Computed values

| formula | case | functional | energy difference ΔE with respect to the unstrained lattice [meV per atom] | average in-plane stress (tensile positive) [GPa] |
|---|---|---|---|---|
| 4H-SiC | +2% biaxial strain in the (11-20) plane | EDIP (force field) | 12.45 | 9.397 |